DFT results

Within DFT-r2SCAN, the K_Ta defect in tantalum nitride (TaN) (P-62m) (the lowest of the inequivalent sites) (remark: not checked against measurements; may not be converged with the cell's size) is found to have a solution energy (against bulk K and bulk Ta) of 5.27 eV. interstitial Pt in a-SiN:H with 20 at.% H (charge -1, Fermi level at mid-gap, mean over cells' lowest sites) was studied in PBEsol on r²SCAN geometries (remark: not checked against measurements; the glass is a bond-switching model; the glass settled further in some cells; charge or spin leaves the guest in some cells), where its solution energy (against bulk Pt) equals 1.30 eV and its solution energy (against a free Pt atom) equals -5.12 eV. The Mo_Al defect in NbAl3 intermetallic (I4/mmm) (the lowest of the inequivalent sites) was studied in RPBE on r²SCAN geometries (remark: not checked against measurements), where its solution energy (against bulk Mo and bulk Al) equals 1.94 eV. Within DFT-r2SCAN, an extra Au atom in organosilicate glass (SiCOH) with one methyl group to each Si (charge +1, Fermi level at mid-gap, mean over cells' lowest sites) (remark: not checked against measurements; the glass is a bond-switching model) is found to have a solution energy (against bulk Au) of 3.38 eV and a solution energy (against a free Au atom) of -0.05 eV. Within RPBE on r²SCAN geometries, interstitial B in amorphous Cu50Ta50 (relaxed from the largest voids, mean over sites) (remark: not checked against measurements; a learned potential made the glass) is found to have a solution energy (against bulk B) of -0.44 eV and a solution energy at the easiest hop's saddle (against bulk B) of 0.37 eV. The Ir_N defect in hafnium nitride (HfN) (Fm-3m) (rich limits set by the pure elements or spontaneous vacancies, ignoring other compounds) was studied in PBEsol on r²SCAN geometries (remark: not checked against measurements), where its solution energy (Hf-rich, Ir from bulk Ir) equals 3.56 eV and its solution energy (N-rich, Ir from bulk Ir) equals 5.46 eV. The Ge_Al defect in Mo3Al intermetallic (Pm-3n) was studied in DFT-r2SCAN (remark: not checked against measurements), where its solution energy (against bulk Ge and bulk Al) equals 0.31 eV. Within optB86b-vdW on r²SCAN geometries, the Au_Ti defect in titanium silicide (TiSi2) (Cmcm) (remark: not checked against measurements) is found to have a solution energy (against bulk Au and bulk Ti) of 4.31 eV. interstitial Ge in amorphous AlN (charge +2, Fermi level at mid-gap, mean over cells' lowest sites) was studied in DD-PBE0 on r²SCAN geometries (remark: not checked against measurements; a learned potential made the glass), where its solution energy (against a free Ge atom) equals -1.88 eV. Within optB86b-vdW on r²SCAN geometries, the Ti_Nb defect in niobium nitride (Nb2N) (P-31m) (remark: not checked against measurements) is found to have a solution energy (against bulk Ti and bulk Nb) of -0.73 eV. The Mn_Ta defect in titanium tantalum nitride (TiTaN2) (I41/amd) (an ordered alloy) was studied in RPBE on r²SCAN geometries (remark: not checked against measurements), where its solution energy (against bulk Mn and bulk Ta) equals 1.16 eV. Within HSE06 on r²SCAN geometries, one excess Co atom in amorphous carbon hydrogenated to 36 at.% H (charge +1, Fermi level at mid-gap, mean over cells' lowest sites) (remark: not checked against measurements; the glass is a bond-switching model) is found to have a solution energy (against a free Co atom) of -1.40 eV. Interstitial F in NbB2 (P6/mmm) (most stable site, F next to 1 B, F taken from F2 gas) was studied in PBEsol on rescaled r²SCAN geometries (remark: not checked against measurements; the real crystal is probably full of vacancies, unlike this ideal one), where its solution energy (without zero-point energy) equals 3.55 eV and its solution energy (with zero-point energy from r2SCAN) equals 3.60 eV. Within RPBE on r²SCAN geometries, Rh on Si's site in NbSi2 (P6222) (rich limits set by the pure elements or spontaneous vacancies, ignoring other compounds) (remark: not checked against measurements) is found to have a solution energy (Nb-rich, Rh from bulk Rh) of 0.24 eV and a solution energy (Si-rich, Rh from bulk Rh) of 1.03 eV. Within DFT-r2SCAN, the O_i defect in titanium aluminum nitride (Ti2AlN) (P63/mmc) (most stable site, O next to 3 Al and 2 Ti, O taken from H2O with release of H2) (remark: not checked against measurements) is found to have a solution energy (without zero-point energy) of -1.29 eV and a solution energy (with zero-point energy) of -1.52 eV. Within PBEsol on r²SCAN geometries, the In_Ti defect in titanium boride (TiB2) (P6/mmm) (rich limits set by the pure elements or spontaneous vacancies, ignoring other compounds) (remark: not checked against measurements; may not be converged with the cell's size) is found to have a solution energy (Ti-rich, In from bulk In) of 6.93 eV and a solution energy (B-rich, In from bulk In) of 3.54 eV. Within HSE06 on r²SCAN geometries, an interstitial Rh atom in low-density a-SiO2 (charge 0, mean over cells' lowest sites) (remark: not checked against measurements; the glass is a bond-switching model) is found to have a solution energy (against a free Rh atom) of -0.97 eV. Within DFT-r2SCAN, interstitial B in Ni2Al3 (P-3m1) (most stable site, B takes a site of Ni and pushes that atom out, B next to 8 Al and 3 Ni, host Ni displaced off the lattice sites, B taken from B2H6 with release of H2) (remark: not checked against measurements; the lowest interstitial has a host atom off its site, which may take a high barrier to reach; in the undisturbed crystal it would dissolve less, bind to vacancies more strongly and perhaps move faster) is found to have a solution energy (without zero-point energy) of 1.85 eV and a solution energy (with zero-point energy) of 1.46 eV. Within RPBE on r²SCAN geometries, Ca on Ta's site in TaSi2 (P6222) (remark: not checked against measurements) is found to have a solution energy (against bulk Ca and bulk Ta) of 2.78 eV. Within DFT-r2SCAN, the Hf_Ru defect in Ru2Al3 intermetallic (I4/mmm) (rich limits set by the pure elements or spontaneous vacancies, ignoring other compounds) (remark: not checked against measurements) is found to have a solution energy (Ru-rich, Hf from bulk Hf) of 1.51 eV and a solution energy (Al-rich, Hf from bulk Hf) of -0.41 eV. Within DFT-r2SCAN, an extra W atom in organosilicate glass (SiCOH) with CH2 as a quarter of its bridges (charge +3, Fermi level at mid-gap, mean over cells' lowest sites) (remark: not checked against measurements; the glass is a bond-switching model) is found to have a solution energy (against bulk W) of 11.11 eV and a solution energy (against a free W atom) of 3.19 eV. Within RPBE on r²SCAN geometries, Ga on Si's site in RhSi (Pnma) (remark: not checked against measurements) is found to have a solution energy (against bulk Ga and bulk Si) of 0.65 eV. Within PBEsol on r²SCAN geometries, the Pt_Mo defect in molybdenum phosphide (MoP) (P-6m2) (remark: not checked against measurements) is found to have a solution energy (against bulk Pt and bulk Mo) of 2.15 eV. The Cl_i defect in W (Pm-3n) (most stable site, Cl next to 5 W, Cl taken from HCl with release of H2) was studied in r²SCAN+rVV10 on rescaled r²SCAN geometries (remark: not checked against measurements), where its solution energy (without zero-point energy) equals 7.15 eV and its solution energy (with zero-point energy from r2SCAN) equals 7.19 eV.